Calculated properties

When an O atom (neighbours Zn at 1.95 Å (which has 4 O), Zn at 2.01 Å (4 O), Zn at 2.01 Å (4 O), In at 2.19 Å (5 O)) in In-Zn-O in the amorphous phase (In:Zn at. ratio 1:5) (melt-quench model no. 2, without defects) is calculated with DFT (r2SCAN) (remark: not checked against measurements; a learned potential made the glass), the initial-state ΔBE(O 1s) vs. the O mean in the defect-free film is 0.08 eV.